{"formula": "gas-phase dissociation AlMe(vinyl) → AlMe + C2H3", "xc": "PBE0-D3(BJ)//ωB97X-D3(BJ)", "remark": "not checked against measurements", "bond dissociation energy at 0 K [eV]": 2.31}
{"formula": "gas-phase dissociation Rh(allyl)(CO) → Rh(allyl) + CO", "xc": "r2SCAN-D4//ωB97X-D3(BJ)", "remark": "not checked against measurements", "bond dissociation energy at 0 K [eV]": 2.34}
{"formula": "gas-phase dissociation GeCp2 → GeCp + Cp", "xc": "B2GP-PLYP-D3(BJ)//ωB97X-D3(BJ)", "remark": "not checked against measurements", "bond dissociation energy at 0 K [eV]": 2.89}
{"formula": "gas-phase dissociation ZnMe(OSiMe3) → Zn(OSiMe3) + CH3", "xc": "r2SCAN-D4//ωB97X-D3(BJ)", "remark": "not checked against measurements", "bond dissociation energy at 0 K [eV]": 3.07}
{"formula": "cleavage of the Ru(CO)2–CO bond in gas-phase Ru(CO)3", "xc": "CCSD(T)//ωB97X-D3(BJ)", "remark": "not checked against measurements", "bond dissociation energy at 0 K [eV]": 1.57}
{"formula": "gas-phase dissociation NiCl2(py) → NiCl(py) + Cl", "case": "py: pyridine", "xc": "B2GP-PLYP-D3(BJ)//ωB97X-D3(BJ)", "remark": "not checked against measurements", "bond dissociation energy at 0 K [eV]": 2.84}
{"formula": "gas-phase dissociation Mo(NtBu)F2 → Mo(NtBu)F + F", "xc": "B2GP-PLYP-D3(BJ)//ωB97X-D3(BJ)", "remark": "not checked against measurements", "bond dissociation energy at 0 K [eV]": 5.32}
{"formula": "gas-phase dissociation BMe2(OiPr) → BMe2 + OiPr", "xc": "ωB97M-V//ωB97X-D3(BJ)", "remark": "not checked against measurements", "bond dissociation energy at 0 K [eV]": 5.93}
{"formula": "gas-phase dissociation P(OMe)3 → P(OMe)2 + OCH3", "xc": "CCSD(T)//ωB97X-D3(BJ)", "remark": "not checked against measurements", "bond dissociation energy at 0 K [eV]": 4.03}
{"formula": "removal of one chlorine atom from an isolated AsHCl2 molecule to leave AsHCl", "xc": "ωB97M-V//ωB97X-D3(BJ)", "remark": "not checked against measurements", "bond dissociation energy at 0 K [eV]": 3.16}
{"formula": "removal of one chlorine atom from an isolated NbOCl molecule to leave NbO", "xc": "ωB97M-V//ωB97X-D3(BJ)", "remark": "not checked against measurements", "bond dissociation energy at 0 K [eV]": 4.57}
{"formula": "gas-phase dissociation ZnCl(NMe2) → ZnCl + NMe2", "xc": "PBE0-D3(BJ)//ωB97X-D3(BJ)", "remark": "not checked against measurements", "bond dissociation energy at 0 K [eV]": 2.67}
{"formula": "gas-phase dissociation MeCp → C5H4 (SMILES [C]1C=CC=C1) + CH3", "case": "parent molecule: methylcyclopentadienyl radical", "xc": "PBE0-D3(BJ)//ωB97X-D3(BJ)", "remark": "not checked against measurements", "bond dissociation energy at 0 K [eV]": 4.46}
{"formula": "removal of one chlorine atom from an isolated MoCl4I molecule to leave MoCl3I", "xc": "r2SCAN-D4//ωB97X-D3(BJ)", "remark": "not checked against measurements", "bond dissociation energy at 0 K [eV]": 2.12}
{"formula": "gas-phase dissociation GaMe2(OEt) → GaMe(OEt) + CH3", "xc": "r2SCAN-D4//ωB97X-D3(BJ)", "remark": "not checked against measurements", "bond dissociation energy at 0 K [eV]": 2.92}
{"formula": "gas-phase dissociation ZnH(OtBu) → Zn(OtBu) + H", "xc": "PBE0-D3(BJ)//ωB97X-D3(BJ)", "remark": "not checked against measurements", "bond dissociation energy at 0 K [eV]": 3.30}